Formula & Symmetry & System & Theory & Result \\
\hline
Pd$_{5}$SnTe$_{2}$ & - & neutral Te on the Pd site (Te$_{Pd}$) (12-fold site) in a sheet, 32-atom supercell & PBEsol & density of states within about 0.4 eV of the Fermi level 0.580 states/eV per atom \\
Y2AuCuSi2 & P-6m2 & Pt substituting for Cu, 1 in 4 & LDA & density of states within about 0.4 eV of the Fermi level 0.471 states/eV per atom \\
Ti3B4 & C2/m & - & optB88-vdW & density of states within about 0.4 eV of the Fermi level 0.431 states/eV per atom \\
Pt$_{3}$NiAl$_{5}$ & P3m1, no. 156 & Al-site Pb (Pb$_{Al}$) (site 4 of 5), 1/20 substitution & HSE06 & density of states within about 0.4 eV of the Fermi level 0.378 states/eV per atom \\
Sn$_{3}$Te & P4/mmm, no. 123 & Sn-site Pb (Pb$_{Sn}$) (next to 4 Sn and 2 Te), 1/24 substitution & LDA & density of states within about 0.4 eV of the Fermi level 0.451 states/eV per atom \\
Sc3PdCu8 & P3m1 & neutral Pd-on-Sc antisite (next to 12 Cu and 4 Sc), 36-atom cell & WC & density of states within about 0.4 eV of the Fermi level 0.578 states/eV per atom \\
Ba3Nb2O7 & I4/mmm & Fe substituting for Nb, 1 in 4 & r²SCAN & density of states within about 0.4 eV of the Fermi level 0.187 states/eV per atom; spin polarisation near the Fermi level -44.02 %; net spin moment of the cell 3.724 μB; largest spin moment on one atom 3.651 μB \\
LaYAuZn & P4mm, no. 99 & neutral interstitial Au (Au$_{i}$), 32-atom supercell & HSE06 & density of states within about 0.4 eV of the Fermi level 0.627 states/eV per atom \\